Task: estimate the DFT-PBEsol result for the band of the scissor of PH2 bonded to Si (one mode per cell) at the reacting site after the step PH3(g) → PH2* + H* (at the two atoms of one dimer (bare Si and bare Ge)) on pristine Si(001)(2×1) (cell area 2.4 nm²) (remark: the product may have lower forms).
Answer: ω_harm 1023 cm-1

Task: estimate the DFT-PBEsol result for the band of the antisymmetric N-H stretch of hydrogen-bonded NH2 bonded to Si (one mode per cell) at the reacting site after the step N-H* + Hf(NEtMe)4 → N-Hf(NEtMe)3* + HNEtMe on α-cristobalite SiO2(101) at a coverage of 4.9 NH2 nm⁻² (cell area 1.6 nm²) (remark: such values missed their lab check in r2SCAN+rVV10; one of several forms of this termination; the product may have lower forms).
Answer: ω_harm 3368 cm-1